Calculated properties

r2SCAN meta-GGA gives a (11-20)-oriented surface of Ga3CuSc2 in P3m1 (slab thickness = 4.2 Å) a surface energy of 1.5 J/m².

r2SCAN meta-GGA gives K at the La position (12-fold site) in SnAg2La5 in I4/mcm (1-in-20 replacement) a density of states within about 0.4 eV of the Fermi level of 1.152 states/eV per atom.

PET-OMat-S (machine-learned potential) predicts that Ti2AgAl3 in P3m1 has an elastic constant C44 of 29.44 GPa, a Poisson's ratio (Hill average) of 0.344, a longitudinal speed of sound in a polycrystal of 5.382 km/s, a transverse speed of sound in a polycrystal of 2.627 km/s and an elastic Debye temperature of 341.8 K.

HSE06 hybrid DFT gives a (101)-oriented surface of Pt4RhTa5 in P4/mmm (slab thickness = 5.5 Å) a computed band gap of 0.0 eV.